| Crystal | Space group | System | Method | Remark | γ$_{surf}$ [J m-2] |
|---|---|---|---|---|---|
| chalcopyrite copper indium telluride | - | (101) facet | r2SCAN meta-GGA | - | 0.40 |
| Zn$_2$GaO$_2$N | P6$_3$mc | (10$\bar{1}$0) facet | r2SCAN meta-GGA | - | 1.44 |
| LaVGe3 | P63/mmc | (11-20) surface | DFT (PBEsol) | - | 1.32 |
| ZnAlSbTe | Pmm2 | (100) facet | r2SCAN meta-GGA | - | 0.43 |
| HfB$_{12}$ (hafnium dodecaboride) | Fm$\bar{3}$m | (100) facet | r2SCAN meta-GGA | - | 2.59 |
| Sr$_8$Hf$_7$WN$_{16}$ | C2/m | (12$\bar{1}$) facet | r2SCAN meta-GGA | - | 0.80 |
| ZrSn15S32 | R-3m | (10-11) surface | r2SCAN meta-GGA | - | 0.39 |
| Mg$_2$IrCu$_3$ | R$\bar{3}$m | (01$\bar{1}$5) facet | r2SCAN meta-GGA | - | 1.61 |
| Ni7Sn | P-6m2 | (0001) surface | r2SCAN meta-GGA | - | 1.65 |
| CdRh$_2$O$_4$ | Pnma | (201) facet | r2SCAN meta-GGA | may be polar | 1.60 |
| ScMoSi | P$\bar{6}$2m | (30$\bar{3}$1) facet | r2SCAN meta-GGA | - | 2.06 |
| Co$_{19}$Si$_8$B$_4$ | C2 | (110) facet | r2SCAN meta-GGA | - | 2.40 |